Task: estimate the PBEsol ΔSCF on r2SCAN+rVV10 geometries result for an I atom (in a molecule with no bond to the surface; bonded to 5 F) of intact adsorbed IF5 on low-cristobalite SiO₂ (101) facet terminated by single silanols at 4.9/nm² (adsorbed at an areal density of 0.61/nm²) (remark: its lab check passed, but had no case like this).
Answer: E_B(I 3d5/2) (adsorbate-free surface E_vac = 0, calibrated to one experimental line) 631.75 eV

Task: estimate the PBEsol ΔSCF on r2SCAN+rVV10 geometries result for an I atom (bonded to Hf) of intact adsorbed HfI4 on a-Si₂N₂O terminated by NH₂ (1.7 nm⁻²), OH (3.4 nm⁻²) and NH (3.4 nm⁻²) (adsorbed at an areal density of 0.85/nm²) (remark: its lab check passed, but had no case like this; one small patch, and a learned potential made the glass; the surface is metastable, as it has a lower form; a bond of the surface opens).
Answer: E_B(I 3d5/2) (adsorbate-free surface E_vac = 0, calibrated to one experimental line) 623.17 eV

Q: What does HSE06 ΔSCF on r2SCAN+rVV10 geometries give for an I atom (in H2ISi; bonded to Si) of reacted SiH2I2 (split into ClH2ISi (with Cl from the slab, with no bond to the surface) and I (on Ge)) on Si₀.₅Ge₀.₅(100)-(2×1) slab whose dimer atoms each carry one Cl (adsorbed at an areal density of 0.82/nm²) (remark: its lab check passed, but had no case like this; one random arrangement of the alloy; other products may be lower)?
A: The E_B(I 3d5/2) (adsorbate-free surface E_vac = 0, calibrated to one experimental line) is 625.72 eV.

Task: estimate the PBEsol ΔSCF on r2SCAN+rVV10 geometries result for an I atom (bonded to Hf, and to Hf of the surface) of intact adsorbed HfI4 on fluorinated (-111) face of monoclinic-phase HfO₂ carrying 18.3 fluorine atoms per square nanometer (adsorbed at an areal density of 0.76/nm²) (remark: its lab check passed, but had no case like this; the surface is metastable, as it has a lower form; at best metastable, as a reacted form is lower; a bond of the surface opens).
Answer: E_B(I 3d5/2) (adsorbate-free surface E_vac = 0, calibrated to one experimental line) 625.44 eV

Task: estimate the PBEsol ΔSCF on r2SCAN+rVV10 geometries result for an I atom (bonded to Si, and to Zr of the surface) of intact adsorbed SiH2I2 on bare monoclinic ZrO2(-111) (coverage 0.75 per nm²) (remark: its lab check passed, but had no case like this; partly dissociated, with a bond stretched by over 18%; at best metastable, as a reacted form is lower).
Answer: E_B(I 3d5/2) (adsorbate-free surface E_vac = 0, calibrated to one experimental line) 625.04 eV